Calculated properties

r2SCAN+rVV10 run on a-Si3N4, reaction Si-N + HF → Si-F + H-N of one molecule with one Si-N bond, single reaction site picked for a low TS: breaking bond 1.78 Å, first shell of attacked Si 4 N, first shell of leaving N 3 Si, angles to the bond at leaving atom 116° and 125° (remark: this method missed its lab check on reaction energies; a learned potential made the glass; the attacked bond doesn't fully break) finished: reaction free energy ΔG (T = 25 °C, p = 1 bar for each gas) = 0.13 eV, reaction free energy ΔG (T = 400 °C, p = 1 bar for each gas) = 0.72 eV, reaction free energy ΔG (T = 900 °C, p = 1 bar for each gas) = 1.50 eV
ωB97M(2)//PBE0-D3(BJ) run on the gas-phase reaction Ga(NEtMe)3 → GaH(NEtMe)2 + MeN=CHMe (remark: not checked against measurements) finished: enthalpy of activation at 298 K (one step) = 162.9 kJ/mol
ωB97M-V with measured sublimation enthalpies and rev-vdW-DF2's formation energy of the solid run on reaction Ir(CH2CHCH2)3(g) + Al(CH3)3(g) → IrAl(s) + 6 C2H4(g) (remark: this method missed its lab check) finished: ΔH(298 K) of reaction = -0.40 eV
transition-state theory on r2SCAN+rVV10 run on bare Co(0001) surface, reaction [C6H5N]H* + Ru(EtCp)2 → [C6H5N]Ru(EtCp)* + EtCpH (Ru(EtCp)2 = bis(ethylcyclopentadienyl)ruthenium) at a full inhibitor layer of aniline (bound by aniline → C6H6N* + ½ H2; 2.0 per nm²), A = 1.47 nm², P = 10 Pa (remark: not checked against measurements; with estimated vibrations) finished: lg(A/s⁻¹) for the forward reaction of the adsorbed reactant, T = 250 °C = 13.1, log10 of the first-order rate constant for reaction of the adsorbed species, in s⁻¹, at 250 °C = -10.6
transition-state theory on r2SCAN+rVV10 run on bare Mo(110) surface, reaction SiMe2(NMe2)2 → C6H17N2Si* + H* (by C-H scission; SiMe2(NMe2)2 = bis(dimethylamino)dimethylsilane), A = 1.12 nm², P = 10 Pa (remark: this method missed its lab check on sticking probabilities; with estimated vibrations) finished: log10 of the back-reaction rate constant in s⁻¹ at 250 °C = 0.6, log10 of the reaction probability per surface collision at 250 °C = 0.0
PBE0-D3(BJ)//ωB97X-D3(BJ) run on ZnF + H⁻ channel of DEA to gaseous ZnHF (remark: not checked against measurements) finished: 0 K thermochemical limit for the reaction = 2.73 eV
hybrid DFT (HSE06) run on tetragonal (P42/nmc) Hf0.5Zr0.5O2 with Gd on 3.12% of the cation sites and F on 1.56% of the anion sites, stress-free, one quasi-random Zr16Hf15GdO63F cell (remark: not checked against measurements) finished: mean high-frequency relative permittivity = 4.55
scalar-relativistic CCSD(T) run on an isolated pair of neutral Ti and Mn atoms, lowest electronic state found, relative to the separate atoms (remark: not checked against measurements; less sure, as one determinant describes the pair poorly) finished: potential energy of interaction with the atoms 1.3 Å apart = 7.336 eV, potential energy of interaction with the atoms 1.4 Å apart = 3.479 eV, potential energy of interaction with the atoms 1.5 Å apart = 1.840 eV, potential energy of interaction with the atoms 1.6 Å apart = 0.870 eV, potential energy of interaction with the atoms 1.8 Å apart = 0.270 eV
r2SCAN on r2SCAN+rVV10 geometries run on (101) surface of α-cristobalite SiO2 with a single-silanol density of 4.9 nm⁻², O atom (in Cl3H2HfO3Zr; bonded to H, Hf and Zr) of the adsorbed product of the step Hf-O-H* + ZrCl4 → Hf-O-ZrCl3* + HCl (earlier: HfCl4 binds at O-H and loses Cl as HCl, then H2O replaces the grafted group's Cl with OH, releasing HCl (three times)), surface concentration Γ = 0.61 nm⁻² (remark: the product may have lower forms) finished: net Bader charge of the oxygen atom in the ground state = -1.32 e, Bader charge on core-ionised O, counting the hole's positive charge = -0.82 e, Bader electron gain ΔN of the adsorbate in response to core ionization (overestimates the transferred charge) = 0.13
r2SCAN+rVV10 run on gold cluster containing 6 atoms, supported on titanium(0001), putative global minimum, unreacted with the surface (remark: this method missed its lab check; the slab's magnetism may be an artefact) finished: E_b/n relative to isolated adatoms (positive = attractive) = 0.12 eV, ΔE for detaching one adatom to infinite separation on the surface = 0.14 eV, E_form per atom (vs. bulk metal) = -0.73 eV, cluster binding energy per atom with respect to atoms in vacuum (> 0 if bound) = 4.55 eV, ΔE of fission into supported clusters of size 4 and 2 = 0.19 eV, ΔE of fission into supported clusters of size 3 and 3 = 0.19 eV
HSE06 on r2SCAN+rVV10 geometries run on Al dopant on the Hf site at the 180° (110) domain wall in orthorhombic Pca2_1 HfO2, with the tetragonal pattern reversed and the polar layers in register, charge -1, defect at (0, 0, 0) of the non-polar parent's cell, one defect per 73 Å² of wall, wall moving with oxygen crossing the cation plane (remark: not checked against measurements; depends on the cell's width) finished: clean-wall barrier for an equal wall area = 0.308 eV
DFT (r2SCAN) run on amorphous ternary oxide containing indium and gallium in a mole ratio of 1 to 5, Ga atom (bonded to 5 O; 3.74 Å from the defect) at interstitial H (charge -1; as a hydroxyl; nearest metals Ga at 2.6 Å, Ga at 2.6 Å, Ga at 2.7 Å, Ga at 2.8 Å and Ga at 2.8 Å) (remark: not checked against measurements; a learned potential made the glass; metals trap two of the electrons, and in HSE06 such forms are almost never as stable as charge +1; includes a lasting rearrangement of the glass; without the cell's charged background, about 0.2 eV higher per unit of positive charge; with the core hole its sign may differ) finished: Ga 1s XPS binding energy shift (initial-state approximation) referenced to the mean of all Ga sites in the defect-free film = 0.22 eV, initial-state contribution to the Ga 1s binding energy shift, referenced to the same atom with no defect present = 0.13 eV
r2SCAN+rVV10 run on a free-standing (-101) film of 8 cation layers cut from monoclinic (P21/c) ZrO2, with 3 HF taken up on each face per 35 Å² cell (remark: not checked against measurements; rough) finished: triplet energy relative to the singlet = 4.6 eV
B2GP-PLYP-D3(BJ)//ωB97X-D3(BJ) run on the gas-phase dissociative electron attachment e⁻ + YBr2(NH2) → YBr2 + NH2⁻ (remark: not checked against measurements) finished: 0 K thermochemical limit for the reaction = 3.60 eV
RPBE run on Ti-segregated Cu(111)/wz-AlN(000-1) coincidence interface, N-terminated, solute coverage 1 atom per 0.72 nm², 13:9 coincidence cell, 13.9° rotation, AlN strained -2.2% and -2.2% (remark: not checked against measurements; an idealized interface, with no sites tried inside the AlN) finished: segregation energy at the preferred site with respect to the substitutional position in bulk Cu (negative = exothermic) = -1.79 eV
DFT (r2SCAN) run on tetragonal TiAl3 in #139, Co diffusion via vacancies, substitutional on the Al site, paired with V_Al (remark: not checked against measurements; activation energies built on it missed their lab check) finished: migration barrier within the (001) plane = 1.27 eV, upper-bound activation energy for migration in three dimensions = 1.68 eV, energy of the highest solute–vacancy exchange transition state above the lowest-energy solute–vacancy pair = 1.27 eV
HSE06 on r2SCAN geometries run on In-Ga-Zn oxide (amorphous, 4:2:3 metal atomic ratio), In atom (neighbours O at 2.06, 2.06, 2.07 and 2.07 Å; nearest metal Ga at 3.18 Å; 4.78 Å from the defect) at an O vacancy (charge +1; the missing O was bonded to 1 In, 1 Ga and 1 Zn; nearest metals Ga at 1.9 Å, Zn at 2.3 Å, In at 2.6 Å, Zn at 3.0 Å and In at 3.5 Å) (remark: a learned potential made the glass; it may ionize in a larger cell; this form is never the stable one in HSE06) finished: s-orbital spin population in the atom's PAW sphere = 0.005 electrons, p-electron spin moment of the atom within its PAW sphere = 0.001 electrons, d-orbital spin population in the atom's PAW sphere = 0.000 electrons
RPBE-D3(0) on r2SCAN+rVV10 geometries run on one F atom on free-standing monovacancy (V_C) graphene, at the point of landing finished: total m_spin = 0.04 μB
r2SCAN+rVV10 run on H-covered Si(001)-2×1, reaction SiH3(g) + H* → SiH4(g) (abstraction by a radical) at a surface Si atom, slab model with a 2.36 nm² lateral cell finished: ZPE(TS) − ZPE(adsorbed state) = -0.05 eV, zero-point vibrational contribution to the energy of the activated complex, relative to the separated reactants = -0.01 eV, change in zero-point energy on adsorption, before reaction = 0.04 eV, ZPE(separated products) − ZPE(separated reactants) = 0.06 eV
HSE06 ΔSCF on r2SCAN+rVV10 geometries run on bare (0001) surface of α-Al2O3, N atom (bonded to 3 C, and to Al of the surface) of intact adsorbed NMe3, surface concentration Γ = 0.73 nm⁻² finished: N 1s core ionization energy (relative to the vacuum level of the surface with no adsorbate, calibrated using one experimental peak) = 406.09 eV
PBEsol on HSE06 geometries run on 4H-SiC in #186, Si-vacancy pair (SiC–VC), kk configuration on the C sublattice in 4H, -1 charge state, total spin 1/2, near-C1 symmetry finished: summed spin population Σρ(C) = 0.30 electrons, summed spin population Σρ(Si) = 0.69 electrons
B3LYP-D4/C-PCM with no outer waters run on aqueous [Ag(C6H4N3)(H2O)] complex, linear, singlet, ligand bound by 1 ring N; ligand, in any protonation state: benzotriazole finished: Ag–N_ring bond distance = 2.079 Å, Ag–OH2 bond length = 2.174 Å
transition-state theory on CCSD(T)//PBE0-D3(BJ) run on gas-phase reaction SiMe(NMe2)3 + H2O → Si(NMe2)3(OH) + CH4 (remark: not checked against measurements; the barrier from the reactants' complex may be much higher) finished: lg(k′/s⁻¹) at 200 °C and 100 Pa coreactant partial pressure, pseudo-first-order = -21.5, lg(k′/s⁻¹) at 300 °C and 100 Pa coreactant partial pressure, pseudo-first-order = -17.5, lg(k′/s⁻¹) at 400 °C and 100 Pa coreactant partial pressure, pseudo-first-order = -14.6
r2SCAN+rVV10 run on a-ZrSiO4, reaction Si-O + H2O → Si-OH + H-O of one molecule with one Si-O bond, for cleavage of one typical Si–O bond of length 1.64 Å, Si center bound to 4 O, departing O bound to 1 Si and 2 Zr, angles at O of 113° and 132° to the bond (remark: not checked against measurements; a learned potential made the glass; other bonds change too; the search is unsure in glasses with a metal) finished: ΔE(free molecule + empty glass → pre-reaction complex) = -1.01 eV
RPBE//r2SCAN+rVV10 run on bare WC(0001), ending in W, etch step NF3(g) → F (on 3 W) + NF2 (on 1 W) (NF3 breaking its N-F bond), periodic surface cell, 0.88 nm² in area (remark: not checked against measurements) finished: adsorption energy of the reactant in the initial state, negative when bound = 0.15 eV, ΔE from the separated reactants to the product = -3.00 eV
r2SCAN+rVV10 run on amorphous Al2SiO5, reaction Si-O + H2O → Si-OH + H-O of one molecule with one Si-O bond, at one 1.61 Å bond picked for a low transition state, with the attacked Si bonded to 4 O, and the leaving O to 1 Si and 1 Al at an angle of 122° to the bond, with the molecule beside it, before it reacts (remark: a learned potential made the glass; other bonds change too) finished: distance between the attacked Si and the leaving O = 1.63 Å, distance between the attacked Si and the O of the molecule = 3.07 Å, distance between the attacking molecule's oxygen and the transferring hydrogen = 0.99 Å, internuclear distance r from the migrating H to the leaving-group O = 2.89 Å
ωB97M-V//ωB97X-D3(BJ) run on the gas-phase dissociation GaHF2⁻ → GaHF + F⁻ (remark: not checked against measurements) finished: ΔE_diss(0 K) = 3.05 eV
ωB97M-V/SMD//B3LYP-D4 run on peracetic acid oxidation of the Ge–Ge bond of the Ge model cluster GeH(GeH3)2–GeH3 in water, 3 additional explicit water molecules, 1 M etchant, single-step oxidation (remark: this method missed its lab check; probably too high, as this functional overestimates saddles with a long O-O bond) finished: electronic energy of the transition state relative to the separated reactants (2 Ge-O bonds form, Ge-Ge breaks and O-O breaks) = 98.1 kJ/mol
binary-encounter-Bethe (BEB) theory on Hartree-Fock orbitals with an ωB97M-V threshold run on gaseous LaH2(OH), name: dihydrido(hydroxo)lanthanum (remark: not checked against measurements; Hartree-Fock's electronic state may differ from DFT's) finished: σ_max (total electron-impact ionization) = 8.76 Å², electron energy at the ionization cross section maximum = 64 eV
HSE06 (relaxed in HSE06) run on N_O in amorphous In-Ga-Zn-O (In:Ga:Zn = 2:2:1), n-type limit (E_F at the CBM), chemical potentials set by ½N2 and ½O2, original first shell of the O site: Ga at 1.86 Å, In at 2.09 and 2.23 Å (remark: a learned potential made the glass; not checked against measurements, and a related check on crystals missed; one site in one model; includes a lasting rearrangement of the glass) finished: formation energy in charge state +1 = 5.62 eV
DD-RSH-CAM run on zincblende BN, Zn interstitial (Zn_i) (remark: a lower state may be missing; the guest may have taken a host atom's site; not converged with the cell's size; this method missed its lab check) finished: (1−/0) CTL above the VBM = 4.65 eV, (1−/0) CTL below the CBM = 1.89 eV, (2−/1−) CTL above the VBM = 5.41 eV, (2−/1−) CTL below the CBM = 1.13 eV
optB88-vdW//r2SCAN+rVV10 run on bare Ru(0001) surface, reaction HfI4 → HfI4* (between the inhibitors) at a full inhibitor layer of bis(dimethylamino)dimethylsilane (bound by SiMe2(NMe2)2 → SiC6H17N2* + ½ H2; 1.9 per nm²), 1.57 nm² of surface per supercell (remark: not checked against measurements; the inhibitors move aside, over an unknown barrier; the top may be a constrained point on the way into the layer) finished: apparent barrier (transition state vs. separated reactants) = 0.36 eV, reaction barrier from the adsorbed state = 0.98 eV